Calculated properties

According to r²SCAN, N-doped Σ3 (111)[1$\bar{1}$0] symmetric tilt grain boundary of fcc Cu (areal solute density 1/0.66 nm⁻²) (remark: this method missed its lab check) has a segregation energy from an interstitial site in bulk Cu (negative if bound) (most stable site) of -0.09 eV.
According to r²SCAN, H at the coincidence interface of Cu(111) with Ta-terminated WC-type TaN(0001) (substituting for Cu 0.2 Å from the interface plane, towards the TaN, one solute atom per 0.66 nm², matched at 4:3 surface cells, rotated by 30°, TaN strained by -0.6% and -0.6%) (remark: not checked against measurements; an idealized interface, with no sites tried inside the TaN; the solute relaxes over 1 Å off that site) has a segregation energy from an interstitial site in bulk Cu (negative if bound) of -0.04 eV.